Calculated properties

## MgRb₂Cl₂Br₂ in I4/mmm, (100) surface, thickness t = 5.0 Å
HSE06 results
electron affinity: 1.6 eV

## titanium platinum selenide (TiPtSe₄), 2D form
vdW-DF-cx results
electron affinity: 4.8 eV

## Hf2SnS5Se, neutral Se-on-S antisite (site 2 of 5) in a sheet, 27-atom cell
PBEsol results
remark: doubtful
electron affinity: 5.5 eV

## beryllium zinc sulfide (BeZnS₂) in Pna2₁, (100) surface, thickness t = 9.3 Å
HISS results
electron affinity: 2.4 eV

## KMnCl₃ (potassium manganese chloride) in P2₁/m, (001) surface, thickness t = 8.0 Å
HISS results
remark: not the ground state
electron affinity: 1.7 eV

## HNiOCl in P6₃mc, (11-20) surface, thickness t = 5.0 Å
HISS results
electron affinity: 3.4 eV

## La2NBi in P4/nmm, (100) surface, 7.2 Å film
BEEF-vdW results
electron affinity: 3.1 eV

## Mg₃SSe₂ in Cc, (010) surface, thickness t = 6.2 Å
TASK results
electron affinity: 1.6 eV

## CsAcS2 in R-3m, (11-20) surface, 11.1 Å film
PBEsol results
electron affinity: 1.8 eV

## indium hafnium selenide (In₂HfSe₃) in P2₁/m, 2D form, number of layers: 2
HSE06 results
electron affinity: 3.4 eV

## Ga₄In₂As₃Sb₃ in P31m, (10-10) surface, thickness t = 19.1 Å
PBEsol results
electron affinity: 4.3 eV

## CsAlCl₄ (cesium aluminum chloride) in Pnma, (100) surface, thickness t = 17.5 Å
HISS results
electron affinity: 1.2 eV

## GaBNP in P3m1, (11-20) surface, thickness t = 9.5 Å
LDA results
electron affinity: 4.1 eV

## AcNaPo₂ in R-3m, (11-20) surface, thickness t = 9.6 Å
PBEsol results
electron affinity: 3.0 eV

## Zn₃Sr₂As₂O₂ in I4/mmm, (100) surface, thickness t = 8.1 Å
r²SCAN results
electron affinity: 3.1 eV

## Hf3S2SeTe3 in Cm, sheet, 1 layer
r²SCAN+D3(BJ) results
electron affinity: 4.8 eV

## lithium calcium gallium nitride (LiCaGaN₂) in P2₁/c, (010) surface, thickness t = 10.3 Å
PBEsol+D3 results
electron affinity: 1.9 eV

## platinum tin molybdenum sulfide (PtSnMoS₆) in P312, 2D form, 1L
HSE06 results
electron affinity: 5.4 eV

## Cu2TeCl6, sheet
GAM results
electron affinity: 4.4 eV

## MgTe (magnesium telluride), (010) slab, ca. 14 Å thick
rMGGAC results
electron affinity: 2.9 eV

## Sn3TeSe8 in R-3m, sheet, 2 layers
LDA results
electron affinity: 5.7 eV

## magnesium zinc telluride (MgZn₂Te₃) in C222₁, (110) surface, thickness t = 17.7 Å
HLE16 results
electron affinity: 4.6 eV

## scandium gallium aluminum oxide (ScGa₂AlO₆) in C2/c, (001) surface, thickness t = 5.2 Å
HSE06 results
electron affinity: 3.7 eV

## ordered In₀.₆Al₀.₄Sb in R3m, (11-20) surface, thickness t = 9.0 Å
PBEsol results
electron affinity: 4.0 eV

## hexagonal sodium phosphide in P6₃/mmc, (10-10) surface, thickness t = 4.3 Å
r²SCAN results
electron affinity: 2.0 eV

## SnPbSSe in P2₁/m, (010) surface, thickness t = 6.3 Å
TPSS results
electron affinity: 3.7 eV

## CdCo2F6 in P-31m, (10-10) surface, 9.0 Å film
HSE06 results
electron affinity: 3.3 eV

## cobalt aluminum chloride (CoAlCl₆), neutral vacant Cl site in a sheet, simulation box of 32 atoms
HISS results
remark: doubtful: the cells may be in different spin or electronic states, so their differences needn't come from the stated change
electron affinity: 6.9 eV

## titanium selenide (Ti₂Se₃) in R-3c, (10-11) surface, thickness t = 5.2 Å
HSEsol results
electron affinity: 4.5 eV

## AgInTiS3 in Cmcm, (010) surface, 15.1 Å film
HISS results
electron affinity: 4.0 eV

## barium thallium arsenide (BaTlAs) in P3m1, (11-20) surface, thickness t = 11.5 Å
HSE06 results
electron affinity: 2.7 eV

## Pt₂Hf₂S₃Se₅, 2D form
HISS results
remark: doubtful
electron affinity: 4.7 eV